With harmonic transition-state theory on r2SCAN+rVV10//rev-vdW-DF2, we obtain for Si3H8* → SiH3SiH2SiH2* + H* on the Si-terminated Mo5Si3(110) surface (remark: the same calculation in rev-vdW-DF2 missed its lab check on barriers; a bond is so stretched that an adsorbate may be little more than its pieces; it probably has a faster way to split; no saddle, as the path falls straight to the products; a reactant or product has no intact minimum; further bonds break past the saddle) a base-10 logarithm of the per-site reverse rate constant in s⁻¹ at 300 °C and unit coverages of 7.8.
Calculations on the elementary step OH* + * → H* + O* on Mo(110) with 10.7 O/nm² pre-adsorbed (A = 1.12 nm²) with harmonic transition-state theory on r2SCAN+rVV10//rev-vdW-DF2 (remark: the same calculation in rev-vdW-DF2 missed its lab check on clean surfaces' barriers; the layer rearranges into a lower form than its reference; the layer has a lower arrangement that the search missed) yield a base-10 logarithm of the per-site reverse rate constant in s⁻¹ at 300 °C and unit coverages of -2.5.
Calculations on the reaction Ti(N(CH3)2)4* → Ti(CH3NCH2)(N(CH3)2)3* + H* on Al-terminated Al3Ti(110) with harmonic transition-state theory on RPBE//rev-vdW-DF2 (remark: the barrier may be too low, as DFT didn't follow the whole path) yield a base-10 logarithm of the per-site reverse rate constant in s⁻¹ at 300 °C and unit coverages of 4.6 and a base-10 logarithm of the reactive sticking coefficient at 300 °C of -26.5.
Calculations on the elementary step CH2CH2I* + * → CH2ICH* + H* on Ru(0001) with harmonic transition-state theory on RPBE//rev-vdW-DF2 (remark: only an estimate, as no saddle converged; a reactant or product has no intact minimum) yield a base-10 logarithm of the per-site reverse rate constant in s⁻¹ at 300 °C and unit coverages of 10.1.
With harmonic transition-state theory on RPBE//rev-vdW-DF2, we obtain for the reaction SiCl3OH* → SiCl2OH* + Cl* on Ru/Si-terminated CsCl-type RuSi(110) a base-10 logarithm of the per-site reverse rate constant in s⁻¹ at 300 °C and unit coverages of -2.0 and a base-10 logarithm of the reactive sticking coefficient at 300 °C of -17.7.
Calculations on the elementary step Mo(NH3)Br2* → MoBr2* + NH3* on the Mo/N termination of β-Mo2N(001) with harmonic transition-state theory on r2SCAN+rVV10//rev-vdW-DF2 (remark: the same calculation in rev-vdW-DF2 missed its lab check on barriers; the program warned about an electronic state) yield a base-10 logarithm of the per-site reverse rate constant in s⁻¹ at 300 °C and unit coverages of 6.0.
With harmonic transition-state theory on r2SCAN+rVV10//rev-vdW-DF2, we obtain for Al(CH3)3Cl* + RhCl2* → Al(CH3)2Cl* + Rh(CH3)Cl2* on RhAl(110) (Al/Rh termination) (remark: the same calculation in rev-vdW-DF2 missed its lab check on barriers; the saddle is only one stage's, and another may be higher; DFT didn't follow the whole path) a base-10 logarithm of the per-site reverse rate constant in s⁻¹ at 300 °C and unit coverages of 3.6.
With harmonic transition-state theory on RPBE//rev-vdW-DF2, we obtain for breakdown of SiI3CH3 already adsorbed on copper (111) into CH3* and SiI3* (remark: the path may rise further; only an estimate, as no saddle converged; further bonds break past the saddle) a base-10 logarithm of the per-site reverse rate constant in s⁻¹ at 300 °C and unit coverages of 13.1 and a base-10 logarithm of the reactive sticking coefficient at 300 °C of -10.8.
With harmonic transition-state theory on optB88-vdW//rev-vdW-DF2, we obtain for the loss of SiI from adsorbed cyclo[C(CH2CH3)(SiI)CHCHCHCH] to give EtCp(ads) and SiI(ads) on IrSi(011) terminated by silicon (cell setting b < a < c) (remark: the same calculation in rev-vdW-DF2 missed its lab check on barriers; an adsorbate has partly split) a base-10 logarithm of the per-site reverse rate constant in s⁻¹ at 300 °C and unit coverages of 4.0.
With harmonic transition-state theory on optB88-vdW//rev-vdW-DF2, we obtain for Al(Me-amd)I2(ads) → AlI2(ads) + Me-amd(ads) on IrAl(110) (Al/Ir-terminated) (Me-amd: N,N'-dimethylacetamidinate) (remark: the same calculation in rev-vdW-DF2 missed its lab check on barriers) a base-10 logarithm of the per-site reverse rate constant in s⁻¹ at 300 °C and unit coverages of 13.1 and a base-10 logarithm of the reactive sticking coefficient at 300 °C of 0.0.
With harmonic transition-state theory on RPBE//rev-vdW-DF2, we obtain for the reaction SiH3Cl* → SiH2Cl* + H* on Si-terminated CoSi2(111) precovered with 16.1 Si per nm² (1.12 nm² cell) (remark: DFT didn't follow the whole path) a base-10 logarithm of the per-site reverse rate constant in s⁻¹ at 300 °C and unit coverages of 0.9 and a base-10 logarithm of the reactive sticking coefficient at 300 °C of -10.1.
Calculations on Br atom transfer from adsorbed SiBrI3 to the Si-terminated (112) surface of tetragonal WSi2, leaving SiI3* with harmonic transition-state theory on r2SCAN+rVV10//rev-vdW-DF2 (remark: the same calculation in rev-vdW-DF2 missed its lab check on barriers; the barrier may be far too high, as the path may not begin at the reactant's lowest pose; the saddle is mainly another motion than the bond's breaking; further bonds break past the saddle) yield a base-10 logarithm of the per-site reverse rate constant in s⁻¹ at 300 °C and unit coverages of -1.0 and a base-10 logarithm of the reactive sticking coefficient at 300 °C of 0.0.
Calculations on CHNH(ads) → CNH(ads) + H(ads) on Si-terminated C54-phase TiSi2(111) with harmonic transition-state theory on rev-vdW-DF2 (remark: this method missed its lab check on barriers; the surface itself rearranges) yield a base-10 logarithm of the per-site reverse rate constant in s⁻¹ at 300 °C and unit coverages of 8.7.
Calculations on Al(C2H5)2* + RuF5* -> Al(C2H5)2F* + RuF4* on Al-terminated RuAl (100) with harmonic transition-state theory on optB88-vdW//rev-vdW-DF2 (remark: the same calculation in rev-vdW-DF2 missed its lab check on barriers) yield a base-10 logarithm of the per-site reverse rate constant in s⁻¹ at 300 °C and unit coverages of -11.7.
With harmonic transition-state theory on RPBE//rev-vdW-DF2, we obtain for NiCl2* + SiCl3* -> NiCl* + SiCl4* on Si-terminated NiSi2 (111) (remark: only an estimate, as no saddle converged; further bonds break past the saddle) a base-10 logarithm of the per-site reverse rate constant in s⁻¹ at 300 °C and unit coverages of 3.0.
Calculations on the reaction Ti(cyclo[CCHCHCHCH])(CH3)2(Cp)* → Ti(CH3)2(Cp)* + cyclo[CCHCHCHCH]* on N/Ti-terminated TiN(100) with harmonic transition-state theory on r2SCAN+rVV10//rev-vdW-DF2 (remark: the same calculation in rev-vdW-DF2 missed its lab check on barriers; a lower minimum than the products' lies just after the saddle; only an estimate, as no saddle converged) yield a base-10 logarithm of the per-site reverse rate constant in s⁻¹ at 300 °C and unit coverages of 7.4.
With harmonic transition-state theory on optB88-vdW//rev-vdW-DF2, we obtain for the reaction MoCp2* → Mo(Cp)* + (Cp)* on Si-terminated tetragonal MoSi2(112) (remark: the same calculation in rev-vdW-DF2 missed its lab check on barriers; the surface itself rearranges; the saddle is mainly another motion than the bond's breaking) a base-10 logarithm of the per-site reverse rate constant in s⁻¹ at 300 °C and unit coverages of -4.2.
With harmonic transition-state theory on optB88-vdW//rev-vdW-DF2, we obtain for the reaction NH3* + I* → NH2* + HI* on Al-terminated γ-TiAl(110) (remark: the same calculation in rev-vdW-DF2 missed its lab check on barriers; only an estimate, as no saddle converged) a base-10 logarithm of the per-site reverse rate constant in s⁻¹ at 300 °C and unit coverages of 8.5.
With harmonic transition-state theory on optB88-vdW//rev-vdW-DF2, we obtain for the elementary step WHBr4* + * → WBr4* + H* on W(110) (remark: the same calculation in rev-vdW-DF2 missed its lab check on barriers; only an estimate, as no saddle converged; a reactant or product has no intact minimum) a base-10 logarithm of the per-site reverse rate constant in s⁻¹ at 300 °C and unit coverages of 6.0.
With harmonic transition-state theory on r2SCAN+rVV10//rev-vdW-DF2, we obtain for the CH2CH* → CH2* + CH* reaction on silicon-terminated PtSi(011) (axes b < a < c) (remark: the same calculation in rev-vdW-DF2 missed its lab check on barriers; the surface itself rearranges) a base-10 logarithm of the per-site reverse rate constant in s⁻¹ at 300 °C and unit coverages of 4.9.
Calculations on the reaction Sc(cyclo[CCHCHCHCH])* → Sc* + cyclo[CCHCHCHCH]* on Al/Sc-terminated Al3Sc(111) precovered with 10.3 N per nm² (1.16 nm² cell) with harmonic transition-state theory on RPBE//rev-vdW-DF2 (remark: the surface itself rearranges; the barrier may be far too high, as the path may not begin at the reactant's lowest pose; the saddle has no imaginary mode on a rigid slab; the layer rearranges into a higher form than its reference, and a lower one may exist; may include a further rebuilding of the surface) yield a base-10 logarithm of the per-site reverse rate constant in s⁻¹ at 300 °C and unit coverages of 5.9.
With harmonic transition-state theory on optB88-vdW//rev-vdW-DF2, we obtain for the reaction I2* → 2 I* on Ni-terminated δ-Ni2Si(100) (axes b < a < c) (remark: the same calculation in rev-vdW-DF2 missed its lab check on barriers; the saddle is mainly another motion than the bond's breaking; a reactant or product has no intact minimum) a base-10 logarithm of the per-site reverse rate constant in s⁻¹ at 300 °C and unit coverages of -9.6.
Calculations on TiI3* → TiI2* + I* on Si/Ti-terminated Ti5Si3(0001) with harmonic transition-state theory on RPBE//rev-vdW-DF2 (remark: its magnetic state may differ from rev-vdW-DF2's; the program warned about an electronic state; the saddle is mainly another motion than the bond's breaking) yield a base-10 logarithm of the per-site reverse rate constant in s⁻¹ at 300 °C and unit coverages of 7.5.
With harmonic transition-state theory on rev-vdW-DF2, we obtain for breakdown of Ir(CH2CHCH2)(CO)3 already adsorbed on iridium (111) into Ir(CO)3* and CH2CHCH2* (remark: this method missed its lab check on barriers; it probably has a faster way to split) a base-10 logarithm of the per-site reverse rate constant in s⁻¹ at 300 °C and unit coverages of 1.9 and a base-10 logarithm of the reactive sticking coefficient at 300 °C of 0.0.